Computed values

Crystal & Space group & System & Theory & Remark & Result \\
\hline
monoclinic Sn$_{5}$Zn$_{2}$Hg$_{3}$Cu$_{10}$S$_{20}$ & C2, no. 5 & (1 1 $\bar{4}$)-oriented surface, terminated by Hg$_{3}$Zn$_{2}$Sn$_{5}$S$_{10}$ over Cu$_{10}$S$_{10}$, from the bulk band edges & r2SCAN & - & electron affinity 5.09 eV \\
tetragonal ZnBa$_{2}$Ge$_{2}$O$_{7}$ & P$\bar{4}$2$_{1}$m, no. 113 & germanium-on-zinc antisite (Ge$_\text{Zn}$) & HSE06 & further charges may be stable & E(2+/0) - E$_{VBM}$ 3.55 eV; E$_{CBM}$ - E(2+/0) 1.49 eV \\